DFT results

formula  symmetry  experiment  functional  result
TaSiAs  P4/nmm  -  r2SCAN+rVV10  mass per unit volume 9.84 g/cc; energy above the lowest-energy combination of other phases -50 meV/atom; energy of cohesion 5.98 eV per atom; N(EF) 0.24 per eV per atom
Cu2GaSe2I  I-4m2  -  r2SCAN+rVV10  ΔHf -0.4 eV per atom
RbCdI3·H2O  Cc  density 3.9 g/cm³ (single crystal, measured density)  r2SCAN+rVV10  mass per unit volume 4.21 g/cc; energy above the lowest-energy combination of other phases 11 meV/atom; energy of cohesion 2.85 eV per atom
ordered MnSe0.5S0.5  P-6m2  -  HSE06  computed lowest direct bandgap 2.84 eV; mass per unit volume 4.86 g/cc
NiCoO(PO4)  C2/c  -  r²SCAN  magnetic moment 0.0 μ_B/atom
CuHgSeI  Pna21  -  r2SCAN+rVV10  magnetic moment 0.0 μ_B/atom
CsNaNiP2  Cmcm  -  HSE06  computed energy gap 1.8 eV
Sr3SnTeS7  R3c  -  r2SCANh  computed energy gap 3.3 eV
NaBaN  P-1  -  r2SCAN+rVV10  magnetic moment 0.0 μ_B/atom
LaI3  P-6  -  r²SCAN  computed lowest direct bandgap 2.61 eV
Sr3V2H2O5  Immm  -  r2SCAN linear response, Monte Carlo  Néel temperature from linear-response theory 233 K
Ca4Pd3  P6/mmm  -  r²SCAN  magnetic moment 0.0 μ_B/atom